## gaseous Co(C2H4)2, name: bis(ethylene)cobalt
G0W0@ωB97X-D3(BJ)//ωB97X-D3(BJ) results
remark: not checked against measurements; spin-contaminated
vertical ionization energy from occupied level 1 (counted from the HOMO, degenerate levels as one): 6.4 eV
vertical ionization energy from occupied level 2 (counted from the HOMO, degenerate levels as one): 7.2 eV
vertical ionization energy from occupied level 3 (counted from the HOMO, degenerate levels as one): 7.4 eV
vertical ionization energy from occupied level 4 (counted from the HOMO, degenerate levels as one): 7.5 eV
vertical ionization energy from occupied level 5 (counted from the HOMO, degenerate levels as one): 8.5 eV
vertical ionization energy from occupied level 6 (counted from the HOMO, degenerate levels as one): 8.5 eV

## gaseous Ru(CO)2(NH3), name: amminedicarbonylruthenium
G0W0@ωB97X-D3(BJ)//ωB97X-D3(BJ) results
remark: not checked against measurements
vertical ionization energy from occupied level 1 (counted from the HOMO, degenerate levels as one): 6.4 eV
vertical ionization energy from occupied level 2 (counted from the HOMO, degenerate levels as one): 7.6 eV
vertical ionization energy from occupied level 3 (counted from the HOMO, degenerate levels as one): 7.9 eV
vertical ionization energy from occupied level 4 (counted from the HOMO, degenerate levels as one): 8.9 eV
vertical ionization energy from occupied level 5 (counted from the HOMO, degenerate levels as one): 13.0 eV
vertical ionization energy from occupied level 6 (counted from the HOMO, degenerate levels as one): 14.2 eV

## gaseous SnCl2(OMe), name: dichloro(methoxo)tin
G0W0@ωB97X-D3(BJ)//ωB97X-D3(BJ) results
remark: not checked against measurements
vertical ionization energy from occupied level 1 (counted from the HOMO, degenerate levels as one): 9.5 eV
vertical ionization energy from occupied level 2 (counted from the HOMO, degenerate levels as one): 10.9 eV
vertical ionization energy from occupied level 3 (counted from the HOMO, degenerate levels as one): 11.2 eV
vertical ionization energy from occupied level 4 (counted from the HOMO, degenerate levels as one): 11.8 eV
vertical ionization energy from occupied level 5 (counted from the HOMO, degenerate levels as one): 11.8 eV
vertical ionization energy from occupied level 6 (counted from the HOMO, degenerate levels as one): 12.1 eV

## gaseous PbCl2, name: lead dichloride
G0W0@ωB97X-D3(BJ)//ωB97X-D3(BJ) results
vertical ionization energy from occupied level 1 (counted from the HOMO, degenerate levels as one): 10.5 eV

## gaseous SnH3Me, name: trihydrido(methyl)tin
G0W0@ωB97X-D3(BJ)//ωB97X-D3(BJ) results
vertical ionization energy from occupied level 1 (counted from the HOMO, degenerate levels as one): 10.9 eV

## gaseous In(NH2)3, name: triamidoindium
G0W0@ωB97X-D3(BJ)//ωB97X-D3(BJ) results
vertical ionization energy from occupied level 1 (counted from the HOMO, degenerate levels as one): 9.1 eV

## gaseous Ga(EtCp)Me, name: (ethylcyclopentadienyl)(methyl)gallium
G0W0@ωB97X-D3(BJ)//ωB97X-D3(BJ) results
remark: not checked against measurements
vertical ionization energy from occupied level 1 (counted from the HOMO, degenerate levels as one): 6.8 eV
vertical ionization energy from occupied level 2 (counted from the HOMO, degenerate levels as one): 8.1 eV
vertical ionization energy from occupied level 3 (counted from the HOMO, degenerate levels as one): 8.5 eV
vertical ionization energy from occupied level 4 (counted from the HOMO, degenerate levels as one): 8.6 eV
vertical ionization energy from occupied level 5 (counted from the HOMO, degenerate levels as one): 10.6 eV
vertical ionization energy from occupied level 6 (counted from the HOMO, degenerate levels as one): 11.4 eV

## gaseous Fe(CO)4(SMe2), name: tetracarbonyl(dimethyl sulfide)iron
G0W0@ωB97X-D3(BJ)//ωB97X-D3(BJ) results
remark: not checked against measurements
vertical ionization energy from occupied level 1 (counted from the HOMO, degenerate levels as one): 7.5 eV
vertical ionization energy from occupied level 2 (counted from the HOMO, degenerate levels as one): 8.7 eV
vertical ionization energy from occupied level 3 (counted from the HOMO, degenerate levels as one): 8.8 eV
vertical ionization energy from occupied level 4 (counted from the HOMO, degenerate levels as one): 10.3 eV
vertical ionization energy from occupied level 5 (counted from the HOMO, degenerate levels as one): 12.6 eV
vertical ionization energy from occupied level 6 (counted from the HOMO, degenerate levels as one): 13.8 eV

## gaseous BI, name: boron monoiodide
G0W0@ωB97X-D3(BJ)//ωB97X-D3(BJ) results
vertical ionization energy from occupied level 1 (counted from the HOMO, degenerate levels as one): 9.6 eV
vertical ionization energy from occupied level 2 (counted from the HOMO, degenerate levels as one): 11.1 eV
vertical ionization energy from occupied level 3 (counted from the HOMO, degenerate levels as one): 15.1 eV

## gaseous BH2(CF3), name: (trifluoromethyl)borane
G0W0@ωB97X-D3(BJ)//ωB97X-D3(BJ) results
vertical ionization energy from occupied level 1 (counted from the HOMO, degenerate levels as one): 13.3 eV
vertical ionization energy from occupied level 2 (counted from the HOMO, degenerate levels as one): 14.2 eV
vertical ionization energy from occupied level 3 (counted from the HOMO, degenerate levels as one): 15.3 eV
vertical ionization energy from occupied level 4 (counted from the HOMO, degenerate levels as one): 15.9 eV
vertical ionization energy from occupied level 5 (counted from the HOMO, degenerate levels as one): 16.9 eV
vertical ionization energy from occupied level 6 (counted from the HOMO, degenerate levels as one): 17.3 eV

## gaseous Ir(NMe2)2, name: bis(dimethylamido)iridium
G0W0@ωB97X-D3(BJ)//ωB97X-D3(BJ) results
remark: not checked against measurements
vertical ionization energy from occupied level 1 (counted from the HOMO, degenerate levels as one): 7.4 eV
vertical ionization energy from occupied level 2 (counted from the HOMO, degenerate levels as one): 7.8 eV
vertical ionization energy from occupied level 3 (counted from the HOMO, degenerate levels as one): 7.9 eV
vertical ionization energy from occupied level 4 (counted from the HOMO, degenerate levels as one): 8.2 eV
vertical ionization energy from occupied level 5 (counted from the HOMO, degenerate levels as one): 8.4 eV
vertical ionization energy from occupied level 6 (counted from the HOMO, degenerate levels as one): 9.0 eV

## gaseous Cu(acac)(py), name: (acetylacetonato)(pyridine)copper
G0W0@ωB97X-D3(BJ)//ωB97X-D3(BJ) results
remark: not checked against measurements
vertical ionization energy from occupied level 1 (counted from the HOMO, degenerate levels as one): 6.8 eV
vertical ionization energy from occupied level 2 (counted from the HOMO, degenerate levels as one): 7.6 eV
vertical ionization energy from occupied level 3 (counted from the HOMO, degenerate levels as one): 8.0 eV
vertical ionization energy from occupied level 4 (counted from the HOMO, degenerate levels as one): 8.2 eV
vertical ionization energy from occupied level 5 (counted from the HOMO, degenerate levels as one): 9.5 eV
vertical ionization energy from occupied level 6 (counted from the HOMO, degenerate levels as one): 10.1 eV

## gaseous RhI(CO)2, name: dicarbonyliodorhodium
G0W0@ωB97X-D3(BJ)//ωB97X-D3(BJ) results
remark: not checked against measurements
vertical ionization energy from occupied level 1 (counted from the HOMO, degenerate levels as one): 8.9 eV
vertical ionization energy from occupied level 2 (counted from the HOMO, degenerate levels as one): 9.1 eV
vertical ionization energy from occupied level 3 (counted from the HOMO, degenerate levels as one): 9.3 eV
vertical ionization energy from occupied level 4 (counted from the HOMO, degenerate levels as one): 10.5 eV
vertical ionization energy from occupied level 5 (counted from the HOMO, degenerate levels as one): 10.6 eV
vertical ionization energy from occupied level 6 (counted from the HOMO, degenerate levels as one): 10.8 eV

## gaseous Zr(OtBu), name: (tert-butoxo)zirconium
G0W0@ωB97X-D3(BJ)//ωB97X-D3(BJ) results
remark: not checked against measurements
vertical ionization energy from occupied level 1 (counted from the HOMO, degenerate levels as one): 5.8 eV
vertical ionization energy from occupied level 2 (counted from the HOMO, degenerate levels as one): 6.3 eV
vertical ionization energy from occupied level 3 (counted from the HOMO, degenerate levels as one): 6.7 eV
vertical ionization energy from occupied level 4 (counted from the HOMO, degenerate levels as one): 11.0 eV
vertical ionization energy from occupied level 5 (counted from the HOMO, degenerate levels as one): 12.9 eV
vertical ionization energy from occupied level 6 (counted from the HOMO, degenerate levels as one): 13.4 eV

## gaseous Sb(OH)2, name: dihydroxoantimony
G0W0@ωB97X-D3(BJ)//ωB97X-D3(BJ) results
remark: not checked against measurements
vertical ionization energy from occupied level 1 (counted from the HOMO, degenerate levels as one): 8.0 eV
vertical ionization energy from occupied level 2 (counted from the HOMO, degenerate levels as one): 10.9 eV
vertical ionization energy from occupied level 3 (counted from the HOMO, degenerate levels as one): 11.4 eV
vertical ionization energy from occupied level 4 (counted from the HOMO, degenerate levels as one): 11.6 eV
vertical ionization energy from occupied level 5 (counted from the HOMO, degenerate levels as one): 12.5 eV
vertical ionization energy from occupied level 6 (counted from the HOMO, degenerate levels as one): 12.7 eV

## gaseous ZrCl3, name: zirconium trichloride
G0W0@ωB97X-D3(BJ)//ωB97X-D3(BJ) results
remark: not checked against measurements
vertical ionization energy from occupied level 1 (counted from the HOMO, degenerate levels as one): 8.2 eV
vertical ionization energy from occupied level 2 (counted from the HOMO, degenerate levels as one): 12.1 eV
vertical ionization energy from occupied level 3 (counted from the HOMO, degenerate levels as one): 12.5 eV
vertical ionization energy from occupied level 4 (counted from the HOMO, degenerate levels as one): 13.3 eV
vertical ionization energy from occupied level 5 (counted from the HOMO, degenerate levels as one): 13.7 eV
vertical ionization energy from occupied level 6 (counted from the HOMO, degenerate levels as one): 24.7 eV